{"formula": "LiIrCuZn3 intermetallic", "sg": "P3m1", "case": "(11-20) surface plane", "xc": "r²SCAN", "surface energy [J/m2]": 1.29}